r²SCAN run on V2N (divanadium nitride) [No. 162], O_i migration, highest saddle on the three-dimensional diffusion path, nearest neighbours of O: 6 V, host N displaced from lattice positions finished: minimum O-V distance = 1.99 angstrom, d(O–V_N) with the vacancy at the nearest ideal N site = 0.05 angstrom